Computed values

GGA-PBEsol predicts that anatase-phase TiO2 doped with 3 Ti-site and 1 interstitial B per 16-formula-unit cell (lowest arrangement found, stress-free, space group P1, the ideal anatase cell's axes a ≤ b, single domain at 0 K and fixed strain) (remark: the same calculation in r2SCAN+rVV10 missed its lab check) has an effective k value along a over ±1 MV/cm of 35.6, a P(1 MV/cm) − P(0) along a in the stiffer sense of 3.02 μC/cm², an a-axis stored energy density U at 1 MV/cm for the stiffer polarity of 1.50 J/cm³, a P(1 MV/cm) − P(0) along a in the softer sense of 3.11 μC/cm² and an energy-storage density W at E = 1 MV/cm (E ∥ a, softer sense) of 1.56 J/cm³. GGA-PBEsol gives Be-doped rock-salt CaO (1 Be replacing Ca in 16 formula units) (stress-free, space group R3m, pseudocubic axes a ≤ b ≤ c, single domain at 0 K and fixed strain) (remark: not checked against measurements) a secant permittivity along c between ±1 MV/cm of 14.6, an electric-field-induced polarisation in the c direction at 1 MV/cm of 1.20 μC/cm² and an energy-storage density W at E = 1 MV/cm (E ∥ c) of 0.60 J/cm³.